- intermetallic Sc$_5$Pb$_4$ [C2/m]: hybrid DFT (HSE06) volume 24.2 Å^3/atom
- lead zinc oxide (PbZn$_2$O$_3$) [Immm]: DFT-PBEsol polycrystalline shear modulus in the Voigt-Reuss-Hill approximation 47.41 GPa, polycrystalline Young's modulus (Hill) 127.5 GPa, Hill-averaged Poisson ratio 0.344, isotropic aggregate V$_P$ 4.827 km s⁻¹, transverse wave speed c$_T$ in a polycrystalline solid 2.352 km s⁻¹